PBEsol ΔSCF on r2SCAN+rVV10 geometries predicts that a surface Ga atom (bonded to 3 O, and to Cl of the adsorbate; 0.1 Å below the adsorbate-free surface's top heavy atom; Ga-O 1.81 to 1.87 Å, Ga-adsorbate Cl 2.31 Å) beside reacted SiMe3Cl (split into C3H9Si (on O) and Cl (on Ga)) on bare β-Ga2O3(010) (coverage 0.73 per nm²) (remark: its lab check passed, but had no case like this; the surface is metastable, as it has a lower form; other products may be lower) has a Ga 2p3/2 binding energy shift relative to the substrate peak of 0.86 eV.
RPBE on rescaled r2SCAN geometries gives iodine trapped by the silicon vacancy in RuSi (space group Pm-3m, no. 221) (remark: not checked against measurements; the small cell strains the interstitial, raising its energy) a log10 of the vacancy concentration per host atom required to trap 50% of the I at 100 °C of -78.2, a log10 of the vacancy concentration per host atom required to trap 50% of the I at 400 °C of -42.8 and a log10 of the vacancy concentration per host atom required to trap 50% of the I at 800 °C of -26.4.
r2SCAN+rVV10 gives HfO2 in the polar orthorhombic Pca2_1 structure with S substituted on 6.25% of the anion sites (Hf32O60S4 cell at its equilibrium lattice parameters) a mean Bader charge on Hf atoms of 2.70 e, a mean Bader charge on O atoms of -1.36 e and a mean Bader charge on S atoms of -1.16 e.
DFT-r2SCAN gives an In atom (bonded to 6 O; 3.69 Å from the defect) at interstitial H (charge -1; as H on metal; nearest metals Ga at 1.5 Å, In at 2.2 Å, Ga at 2.7 Å, Ga at 3.1 Å and Ga at 3.2 Å) in amorphous In-Ga oxide (In:Ga = 1:5) (remark: such values missed their lab check, which had only other elements; a learned potential made the glass; usually not the lowest form at this charge) a quadrupole coupling constant C_Q of ¹¹⁵In of 235 MHz and an asymmetry ηQ of the quadrupole coupling tensor of 0.89.
r2SCAN-D4/SMD//B3LYP-D4 gives Si-Si back-bond oxidation of corner SiH-Si on an H-saturated Si10 cluster mimicking a (111) silicon face, by H2O2 and NH3 in water (3 additional explicit water molecules, 1 M preassociated etchant, stepwise oxidation) (remark: this method missed its lab check; the change with temperature is unreliable) a log10 of the reaction rate per bond in 1/s from the Eyring equation at 80 °C with the preassociated etchant complex at 1 M of 2.8.
DD-r2SCAN predicts that Mg_Sc in C-type Sc2O3 (at the Sc site with 6 O neighbors (average distance 2.12 Å), spin moment 1 μB in the 0 charge state and 0 μB in the -1 charge state, with the -1 charge state in a metastable structure) (remark: the same atoms are lower as another defect; such values missed their lab check) has a vertical emission energy for recombination of a conduction band electron with the defect in charge state 0 of 3.89 eV and an E_abs for hole photoemission to the valence band from q = 0 (vertical) of 2.82 eV.
HSE06 ΔSCF gives an In atom (bonded to 6 O at 2.11 to 2.48 Å; 3.6 Å from the defect's centre; 0.3 Å into the amorphous InGaZnO4 from the interface) at an O vacancy with added H (charge +3; 0.6 Å into the amorphous InGaZnO4 from the interface) in a stack of a-SiO2/a-InGaZnO4 stack (model 2) (remark: atoms' shifts narrowly missed their lab check; one small model of the interface; includes a wider rearrangement of the stack; atoms move off their sites; the passivant doesn't stay bonded at the defect) an In 3d binding energy shift with respect to the same atom without the defect of 1.24 eV.
HSE06 on r2SCAN+rVV10 geometries gives Ti-doped polar orthorhombic Hf0.5Zr0.5O2 (Pca2₁) with Ti on 12.5% of cation sites ((111) layer under equibiaxial strain of +2%, one Hf14Zr14Ti4O64 special quasi-random cell, domain-wall-free switching through Pbcm with oxygen displaced across the cation layers) a computed electronic band gap (at the transition state) of 4.5 eV.
PBEsol on HSE06 geometries gives Pt on Ti's site in tetragonal SrTiO3 (space group I4/mcm) (charge -1, spin 1/2, about C1 symmetry, nucleus: Ti with 6 O at 1.81 to 2.06 Å, 3.94 Å from the atom with the most spin) (remark: hardly checked against measurements for such a metal; some of the distortion may be the host's own) a ⁴⁷Ti Fermi contact term a_iso of -6.69 MHz and an A_dip(⁴⁷Ti) (A∥ = A_iso + 2A_dip) of -2.11 MHz.
RPBE gives a single Pd atom adsorbed at the B step edge (triangular microfacet) of Zn(0001) (remark: the same calculation in r2SCAN+rVV10 missed its lab check on barriers; a lower route may have been missed; a lower site may have been missed; the adatom is metastable, as it's lower once it enters or rearranges the surface) an upper-terrace diffusion barrier (hopping) of 0.282 eV, a barrier for adatom descent by rolling over the step edge, from the upper-edge site of 0.736 eV, an excess energy of the hop-down transition state over the terrace-hop transition state of 0.454 eV, a downhill exchange barrier at the step, from the upper edge of 0.401 eV and an additional step-edge barrier for exchange descent, taken as descent saddle energy minus terrace saddle energy of 0.119 eV.
DFT-r2SCAN gives P-for-Si substitution at the CSL interface of tetragonal WSi2(110) and WC-type TaN(0001) (Ta-terminated) (on the most loosely packed Si site, 0.71 nm²/solute, 4:9 matched surface cells, rotated 0.2°, TaN strained by 3.1%/2.3%) (remark: not checked against measurements; an idealized interface, with no sites tried inside the TaN) a solute segregation energy, referenced to a substitutional site in bulk WSi2 (negative values favour segregation) of 0.06 eV.
DFT-r2SCAN gives an In atom (bonded to 6 O; 2.30 Å from the defect) at an O vacancy (charge +2; the missing O was bonded to 4 In; nearest metals In at 2.3 Å, In at 2.4 Å, In at 2.5 Å, In at 2.8 Å and In at 3.0 Å) in amorphous In-Ga oxide (In:Ga = 2:1) (remark: not checked against measurements; a learned potential made the glass; without the cell's charged background, about 0.2 eV higher per unit of positive charge; with the core hole its sign may differ) an initial-state chemical shift of the In 1s binding energy from its mean in the defect-free film of 0.34 eV and an In 1s binding energy shift in the initial-state approximation, relative to the same atom without the defect of 0.41 eV.
DFT-HSE06 gives a Ga dangling bond (backed by three N) with added H near the interface of Al2SiO5 on GaN(0001) (0.8 Å into the GaN from interface 1, the Ga face, (0001), of GaN against Al2SiO5) (remark: one site in one model; a lower structure may be missing; not checked against measurements) a defect passivation energy with a reservoir of H2 molecules and a mid-gap Fermi level in GaN (negative for an exothermic reaction) of 0.46 eV.
harmonic transition-state theory on RPBE//rev-vdW-DF2 predicts that SiH3CH3(ads) → CH3(ads) + SiH3(ads) on Si-terminated TiSi2(111) (C54 phase) precovered with 4.4×10¹⁴ CH3CH(CH3)O per cm² (surface cell area 1.36 nm²) (remark: the layer has a lower arrangement that the search missed; the surface itself rearranges; counts from the reactant's rearranged layer; the top may be too high, as its layer is in a higher form than the reactant's; the search may have missed a lower arrangement of the layer) has a log10 γ (reaction probability per gas-phase collision with the surface, no blocking by the layer, 300 °C) of -28.4.
harmonic transition-state theory on r2SCAN+rVV10//rev-vdW-DF2 gives the AlH2* + NiCl2* → AlH2Cl* + NiCl* step on the (100) surface of NiAl with Al termination (remark: the same calculation in rev-vdW-DF2 missed its lab check on barriers) a 200 °C forward rate constant per site at unit coverages, log10(k/s⁻¹) of 8.6, a 300 °C forward rate constant per site at unit coverages, log10(k/s⁻¹) of 9.2 and a 400 °C forward rate constant per site at unit coverages, log10(k/s⁻¹) of 9.6.
DFT-r2SCAN gives Br migration by the interstitial mechanism in WC (space group P-6m2) (at rest Br takes a site of C and pushes that atom out) (remark: not checked against measurements; the small cell strains the interstitial, raising its energy; the small cell strains the saddle, raising its energy; a lower path may have been missed) a migration energy for three-dimensional diffusion excluding zero-point energy of 6.50 eV and a zero-point-corrected energy barrier to three-dimensional migration of 6.49 eV.
harmonic transition-state theory on RPBE//rev-vdW-DF2 predicts that the reaction CHC(O)CCHCHC* → CCHCHCCO* + CH* on Pt(111) has a decadic logarithm of the forward rate coefficient in s⁻¹ at 200 °C of 3.7, a decadic logarithm of the forward rate coefficient in s⁻¹ at 300 °C of 5.4, a decadic logarithm of the forward rate coefficient in s⁻¹ at 400 °C of 6.6 and a log10 of the reverse rate constant in s⁻¹ at 300 °C, per site at unit coverages of -1.3.
PBEsol on HSE06 geometries gives F on O's site next to Sn on Hf's site in monoclinic HfO2 (space group P21/c) (charge 0, spin 1/2, on the O site with 3 Hf at a mean 2.08 Å, about C1 symmetry, nucleus: O with 3 Hf at 2.09 to 2.20 Å, 2.55 Å from the atom with the most spin) (remark: this charge is never the stable one) a Fermi contact hyperfine coupling a_iso of ¹⁷O of -44.0 MHz, a ¹⁷O anisotropic HFCC A_aniso (A∥ = A_iso + 2A_aniso) of -8.91 MHz, a CQ(¹⁷O) of 0.69 MHz and a ∫(ρ↑ − ρ↓) dV over the atom's Voronoi cell of 0.071 electrons.
HSE06 on r2SCAN geometries gives an In atom (bonded to 5 O; 2.51 Å from the defect) at an O vacancy holding two H (charge 0; as two H on metals; the missing O was bonded to 1 In, 1 Ga and 2 Zn; nearest metals Ga at 1.6 Å, Zn at 1.9 Å, In at 2.5 Å, Zn at 2.7 Å and Zn at 3.4 Å) in amorphous InGaZnO_x (In/Ga/Zn molar ratio 4/2/3) (remark: such values missed their lab check, which had only other elements; a learned potential made the glass) a quadrupole coupling constant C_Q of ¹¹⁵In of -169 MHz.
r2SCAN+rVV10 gives the reaction Zn-O + H2 → Zn-H + H-O of one molecule with one Zn-O bond in a-InGaZnO4 (at one 1.99 Å bond picked for a low product, with the attacked Zn bonded to 4 O, and the leaving O to 1 Ga, 1 Zn and 1 In at angles of 100° and 116° to the bond, with the molecule beside it, before it reacts) (remark: a learned potential made the glass; other bonds change too) a d(Zn–O) between the attacked and leaving atoms of 2.09 Å, a distance between the attacked Zn and the attacking H of the molecule of 2.81 Å, a H–H separation between the attacking and transferring atoms of the molecule of 0.76 Å and an O(leaving)–H(transferred) distance of 3.21 Å.
B3LYP-D4/C-PCM with 12 explicit outer waters predicts that [Au(C10H13N2O8)(OH)]3- (solvent: water) (linear, singlet, ligand bound by 1 carboxyl O, protonated at amine N; ligand, in any protonation state: ethylenediaminetetraacetate) has an Au–O(ligand carboxyl) bond distance (mean) of 2.057 Å, a mean bond length ⟨Au–OH⟩ of 2.014 Å, a number of hydrogen bonds donated to outer-sphere water molecules of 1 and a number of solute–outer water hydrogen bonds with the solute as acceptor of 12.
r2SCAN with a full core hole predicts that an O atom (neighbours In at 2.11 Å (which has 5 O), In at 2.12 Å (6 O), In at 2.13 Å (4 O); 2.41 Å from the defect) at an O vacancy (charge +2; the missing O was bonded to 4 In; nearest metals In at 2.4 Å, In at 2.4 Å, In at 2.6 Å, In at 2.7 Å and In at 3.6 Å) in amorphous ternary oxide containing indium and zinc in a mole ratio of 5 to 1 (broadened by 1 eV, energy scale aligned to the experimental peak of ZnO) (remark: such values missed their lab check; a learned potential made the glass) has an O K-edge onset energy (σ = 0.25 Mb) of 531.21 eV, a center of mass of the O K-edge XAS spectrum between 528 and 548 eV of 538.15 eV, an energy of the 1st of 4 peaks in the oxygen K-edge X-ray absorption spectrum of 533.6 eV, an energy of the 2nd of 4 maxima in the oxygen K-edge X-ray absorption spectrum of 536.9 eV, an O K-edge photoabsorption peak location (no. 3 of 4) of 540.7 eV and an energy position of peak 4 of 4 in the O K-edge X-ray absorption near-edge structure of 546.5 eV.
HSE06 ΔSCF on r2SCAN+rVV10 geometries predicts that a Ti atom (bonded to 4 Cl, and to 2 O of the surface) of intact adsorbed TiCl4 on bare (101) surface of anatase TiO2 (at a coverage of 0.86/nm²) (remark: its lab check passed, but had no case like this; its calibration, in a metal, may not carry over; less sure for a transition metal in a compound) has a Ti 2p3/2 BE (vs. E_vac of the adsorbate-free surface, one-point calibration to experiment) of 463.54 eV.
rev-vdW-DF2//r2SCAN+rVV10 predicts that the reaction PH3(g) → PH2* + H* (dissociative adsorption; PH2 goes to the Ga atom and H to the As atom) at two bonded surface atoms (bare Ga and bare As) on bare GaAs(110) with an in-plane strain of −1.5% (1.31 nm² surface cell) (remark: r2SCAN+rVV10 missed its lab check on barriers) has an energy barrier measured from the adsorbed state of 1.39 eV, a transition-state energy relative to the separated reactants of 0.74 eV and a reverse activation barrier Ea(rev) of 1.10 eV.
DFT-r2SCAN gives interstitial beryllium (Be_i) diffusion in sinoite (Si2N2O) (path: the lowest for long-range travel along one line, charge +2) (remark: a rival form or path lies close; not checked against measurements) a ΔP_min, lowest principal value of the transition-state elastic dipole tensor less the orientational average of the ground-state one (P > 0 for expansion) of -24.0 eV, a middle eigenvalue of ΔP = P_saddle − ⟨P_ground state⟩, with ⟨ ⟩ the average over orientations (positive for lattice expansion) of -16.1 eV and a largest principal value of the saddle-point elastic dipole tensor relative to the orientationally averaged ground-state dipole tensor (positive for lattice expansion) of -8.0 eV.
DFT-r2SCAN gives the P_Si–Cl_C complex in 4H-SiC (4H polytype, charge 0, on the C site with 4 Si at 1.88 to 1.90 Å and the Si site with 4 C at 1.89 to 1.90 Å, atom: Cl with 3 Si at 2.18 to 2.61 Å and 1 P at 2.74 Å, part of the defect) a ground-state Bader charge of Cl of -0.86 e.
PW6B95-D3(BJ)//ωB97X-D3(BJ) predicts that the gas-phase reaction of MoO2Br2 with CH3C(O)OH giving MoO2(CH3C(O)O)Br and HBr (remark: the same calculation in ωB97M-V missed its lab check on activation energies) has an enthalpy barrier at 298 K with respect to the free reactants on the singlet potential energy surface of 31.7 kJ mol⁻¹.
HISS gives a regular Si-Si bond near the SiO2/relaxed Si0.5Ge0.5(001) interface (0.5 Å into the Si0.5Ge0.5 from interface 1, at a site bonded to 1 Ge + 1 O + 2 Si) (remark: one site in one model; shallow levels aren't counted) a lowest-energy charge state over the entire Si0.5Ge0.5 bandgap of 0.00 e.
r2SCAN-D4//ωB97X-D3(BJ) predicts that the gas-phase protolysis In(CH3)3 + (CH3)3CNH2 → In((CH3)3CNH)(CH3)2 + CH4 has an enthalpy change from reactants to products at 298 K of -50.8 kJ mol⁻¹.
HSE06 ΔSCF on r2SCAN geometries gives an O atom (of a hydroxyl; neighbours Zn at 1.98 Å (which has 4 O), Zn at 2.01 Å (4 O), Zn at 2.07 Å (4 O); H at 0.982 Å; 0.98 Å from the defect) at two interstitial H from a split H2 (charge 0; as one H on metal and a hydroxyl; the metals nearest to either H are Zn at 1.7 Å, Zn at 1.7 Å, Zn at 2.3 Å, Zn at 2.4 Å and Zn at 2.6 Å) in amorphous ternary oxide containing indium and zinc in a mole ratio of 1 to 5 (remark: a learned potential made the glass) an O 1s core-level binding energy shift relative to the O average in the defect-free film of 1.96 eV.
r2SCAN on HSE06 geometries gives W_C in C (space group Fd-3m, no. 227) (charge 0, spin 1, about Td symmetry, nucleus: C with 4 C at 1.54 to 1.56 Å, 2.96 Å from the atom with the most spin, mean of 12 alike) (remark: in a test radical the isotropic part was over 25% off the all-electron value) a ¹³C Fermi contact term a of 0.13 MHz and an axial component b of the carbon-13 hyperfine tensor (A∥ = a + 2b) of 0.64 MHz.
harmonic transition-state theory on rev-vdW-DF2 predicts that the reaction RuO(cymene)* → Ru(cymene)* + O* on Ru(10-11) (cymene: p-cymene) (remark: this method missed its lab check on barriers) has a log10 of the reverse rate constant in s⁻¹ at 300 °C, per site at unit coverages of 6.8.